DFT (PBEsol) predicts that rubidium strontium tin selenide (Rb2SrSn2Se4) (C2/m) has a conduction-band effective mass of 0.30 m_0.
SevenNet-0+D3(BJ) (machine-learned potential) gives Al2Sn2Si2O11 (P-1) (remark: doubtful: the cell and its end members may not have kept one structure) a mixing energy relative to Al2Si4O11 and Al2Sn4O11 in the P-1 structure of 124.6 meV per atom.
HISS+SOC gives Cd2Zn2S3Te (R3m) a calculated smallest direct gap of 0.519 eV and a directional harmonic mean hole mass ⟨1/m_h*⟩⁻¹ of 0.271 m_0.
r2SCAN meta-GGA predicts that NbAsP (C2/m) has a shortest As–neighbor distance in the first coordination shell of 2.399 Å and a maximum first-shell bond length around arsenic of 2.773 Å.
SOGGA predicts that NbMoSSe3 (P3m1) has a DOS near E_F (about ±0.2 eV) of 0.505 states/eV per atom.
MACE-MPA-0 (machine-learned potential) predicts that intermetallic Sc2HfAu (P4/mmm) (in the Sc2HfCu lattice) has a lowest zone-center optical phonon frequency (negative if imaginary) of 81.55 cm⁻¹.
optB88-vdW gives In2Al5As4Bi3 (R3m) (remark: doubtful: it includes the strain energy of another functional's geometry) a formation energy per atom of -0.19 eV atom⁻¹.
TASK predicts that Ga2AlB2N5 (R3m) has a directional harmonic mean hole mass ⟨1/m_h*⟩⁻¹ of 0.618 m_0.
HSE06 hybrid DFT predicts that intermetallic MnGaAl2 (I4/mmm) has a magnetization M of 0.89 μB per atom.
r2SCAN meta-GGA predicts that Cu3PSe4 (P-43m) (+1% equibiaxial strain in (001)) has a volumetric mass density of 5.406 g/cm3, an average nearest-neighbour interatomic distance of 2.352 Å, a shortest Cu–neighbor distance in the first coordination shell of 2.390 Å, a maximum first-shell bond length around copper of 2.396 Å and a strain perpendicular to the (001) plane of -1.322 %.
r2SCAN meta-GGA predicts that hafnon (HfSiO4) has a unit cell dimension a of 6.582 Å, a length of lattice vector c of 5.972 Å, a volumetric mass density of 6.947 g/cm3, an average nearest-neighbour interatomic distance of 1.705 Å, a shortest Si–neighbor distance in the first coordination shell of 1.623 Å and a maximum first-shell bond length around silicon of 1.623 Å. When it is measured, a = 6.573 Å (zircon type (hafnon), synthetic) and the density is 6.97 g/cm³ (zircon type (hafnon), synthetic).
DD-r2SCANH gives wurtzite GaN ((11-20) plane strained biaxially by +3%, remaining dimensions unchanged) a calculated smallest direct gap of 3.029 eV. When unstrained GaN (2H, P63mc) is measured, the band gap is 3.44 eV (direct).